Simulation summary

C12H14N4O6Zn (space group P-1) | SG4 | electron effective mass m* 1.86 m0
InB3N4 (space group Amm2, orthorhombic), +1.5% biaxial strain in the (010) plane, other dimensions held | PBEsol | directionally averaged hole effective mass (harmonic mean) 0.527 m0 | elastic strain energy 6.871 meV atom⁻¹ | mean in-plane stress σ∥ (positive = tensile) 7.817 GPa